First-principles data

ordered Sn0.5Si0.5O2(100) surface (P-421m, tetragonal) (d_slab = 4.5 Å) was studied in PBEsol+D3(BJ), where its ionisation energy equals 7.9 eV.
Within HSE, the (001) surface of HfTiO4 (P2/c) (7.7 Å film) is found to have an ionisation energy of 7.1 eV.